Computed values

[r2SCAN+rVV10] Tl2AuSbSe4 (space group I-42m): net magnetic moment = 0.00 μB per atom
[DFT (r2SCAN)] CaV2O6 (space group C2/m): net magnetic moment = 0.00 μB per atom
[DFT (r2SCAN)] Pb2PdGe2O7 (space group C2/c): net magnetic moment = 0.00 μB per atom
[DFT (r2SCAN)] Mg2MnRh intermetallic (space group Fm-3m): net magnetic moment = 0.00 μB per atom
[DFT (r2SCAN)] β-Y2NCl3 (space group C2/m): net magnetic moment = 0.00 μB per atom
[r2SCAN+rVV10] tungsten sulfide (WS4) (space group Cm): net magnetic moment = 0.00 μB per atom
[r2SCAN+U] BiNiO3 (space group R3): net magnetic moment = 0.00 μB per atom
[DFT (r2SCAN)] ScAlCO (space group P63mc): net magnetic moment = 0.00 μB per atom
[DFT (PBE)] scandium nickel boride (ScNi3B) (space group Pm-3m): net magnetic moment = 0.00 μB per atom
[rev-vdW-DF2] lead lutetium gold sulfide (PbLuAuS3) (space group Cmc21): net magnetic moment = 0.00 μB per atom
[DFT (r2SCAN)] magnesium rhodium hydride (MgRhH) (space group P4/mmm): net magnetic moment = 0.00 μB per atom
[DFT (r2SCAN)] BiCdO2Br (space group C2/m): net magnetic moment = 0.00 μB per atom
[DFT (r2SCAN)] europium lutetium aluminum oxide (EuLuAl2O6) (space group Pmc21): net magnetic moment = 0.60 μB per atom
[hybrid DFT (HSE06)] sodium cobalt pyrophosphate (space group C2/c): net magnetic moment = 0.00 μB per atom
[DFT (r2SCAN)] NaHF(BF4) (space group C2): net magnetic moment = 0.00 μB per atom
[DFT (r2SCAN)] V2H (space group P-4m2): net magnetic moment = 0.00 μB per atom
[DFT (r2SCAN)] K3UO2F5 (space group I41/a): net magnetic moment = 0.00 μB per atom
[r2SCAN+rVV10] lithium vanadium nitride (LiVN2) (space group I-42d): net magnetic moment = 0.00 μB per atom
[r2SCAN+rVV10] rubidium gold iodide (RbAuI2) (space group C2/c): net magnetic moment = 0.00 μB per atom
[DFT (PBE)] antiperovskite Sr3SnO: net magnetic moment = 0.00 μB per atom
[r2SCAN+rVV10] magnesium iron phosphide (MgFeP) (space group P4/nmm): net magnetic moment = 0.00 μB per atom
[r2SCAN+rVV10] bismuth iodide (Bi9I2) (space group P21/m): net magnetic moment = 0.00 μB per atom
[r2SCAN+U] Cs2CrVCl6 (space group C2/m) (remark: the magnetic order is undecided): net magnetic moment = 0.10 μB per atom
[DFT (r2SCAN)] ZrNiSi (space group F-43m): net magnetic moment = 0.00 μB per atom